Calculated properties

At the r2SCAN+rVV10//rev-vdW-DF2 level, the (110) facet of CoAl, Al/Co-terminated, with adsorbed CO (supercell area of 0.91 nm²) (remark: not checked against measurements; the program warned about an electronic state; the slab's lower magnetic state isn't used) shows an average adsorption energy per adsorbate at a coverage of 4.4 nm⁻² (negative if bound) of -2.53 eV.

At the optB88-vdW//rev-vdW-DF2 level, an adlayer of chd on Ru(10-11) (0.93 nm² cell, chd: 1,3-cyclohexadiene) (remark: not checked against measurements; a forced packing, past saturation) shows an average adsorption energy per adsorbate at a coverage of 4.3 nm⁻² (negative if bound) of -0.97 eV.

According to rev-vdW-DF2, the (110) facet of RhAl, Al/Rh-terminated, with adsorbed NO (supercell area of 1.01 nm²) (remark: not checked against measurements) has an average adsorption energy per adsorbate at a coverage of 1.0 nm⁻² (negative if bound) of -1.69 eV, an average adsorption energy per adsorbate at a coverage of 4.0 nm⁻² (negative if bound) of -1.59 eV, an average adsorption energy per adsorbate at a coverage of 5.9 nm⁻² (negative if bound) of -1.58 eV, an average adsorption energy per adsorbate at a coverage of 7.9 nm⁻² (negative if bound) of -1.57 eV, an average adsorption energy per adsorbate at a coverage of 11.9 nm⁻² (negative if bound) of -1.44 eV and an average adsorption energy per adsorbate at a coverage of 13.8 nm⁻² (negative if bound) of -1.28 eV.

According to RPBE//rev-vdW-DF2, an adsorbate layer of NO on RuAl(100) with Al termination (supercell area of 1.07 nm²) (remark: not checked against measurements; the surface itself rearranges; at best metastable in rev-vdW-DF2) has an average adsorption energy per adsorbate at a coverage of 9.3 nm⁻² (negative if bound) of -1.97 eV, an average adsorption energy per adsorbate at a coverage of 10.2 nm⁻² (negative if bound) of -1.82 eV and an average adsorption energy per adsorbate at a coverage of 11.2 nm⁻² (negative if bound) of -1.66 eV.

According to optB88-vdW//rev-vdW-DF2, an adlayer of NO on Mo/N-terminated β-Mo2N(001) (1.08 nm² cell) (remark: not checked against measurements; the surface itself rearranges) has an average adsorption energy per adsorbate at a coverage of 13.9 nm⁻² (negative if bound) of -2.38 eV, an average adsorption energy per adsorbate at a coverage of 14.8 nm⁻² (negative if bound) of -2.21 eV and an average adsorption energy per adsorbate at a coverage of 16.7 nm⁻² (negative if bound) of -1.97 eV.

According to r2SCAN+rVV10//rev-vdW-DF2, the CO adlayer on the N-terminated ε-TaN(10-11) surface (supercell area of 1.12 nm²) (remark: not checked against measurements; at best metastable in rev-vdW-DF2; lies above a mixture of thinner and denser layers in rev-vdW-DF2) has an average adsorption energy per adsorbate at a coverage of 11.6 nm⁻² (negative if bound) of -1.13 eV and an average adsorption energy per adsorbate at a coverage of 12.5 nm⁻² (negative if bound) of -1.04 eV.

At the rev-vdW-DF2 level, an adlayer of AlF on Ir(211) (1.09 nm² cell) (remark: not checked against measurements) shows an average adsorption energy per adsorbate at a coverage of 16.4 nm⁻² (negative if bound) of -3.30 eV.

According to rev-vdW-DF2, C6H6-covered Si-terminated C54-TiSi2(111) (supercell area of 1.82 nm²) (remark: not checked against measurements) has an average adsorption energy per adsorbate at a coverage of 0.6 nm⁻² (negative if bound) of -0.48 eV, an average adsorption energy per adsorbate at a coverage of 1.1 nm⁻² (negative if bound) of -0.48 eV, an average adsorption energy per adsorbate at a coverage of 1.7 nm⁻² (negative if bound) of -0.48 eV, an average adsorption energy per adsorbate at a coverage of 2.2 nm⁻² (negative if bound) of -0.50 eV and an average adsorption energy per adsorbate at a coverage of 3.3 nm⁻² (negative if bound) of -0.28 eV.